DFT results

1. one Mn adatom on strained Cu(110) (εxx = εyy = +1.5%): transition-state theory on PBEsol with r2SCAN+rVV10's prefactor (remark: not checked against measurements; the prefactor is assumed, and may be tenfold off) rate constant kex(25 °C) per path for exchange with a surface atom 2.2e+08 s⁻¹, rate constant kex(100 °C) per path for exchange with a surface atom 1.4e+09 s⁻¹, rate constant kex(250 °C) per path for exchange with a surface atom 1.1e+10 s⁻¹, rate constant kex(400 °C) per path for exchange with a surface atom 3.4e+10 s⁻¹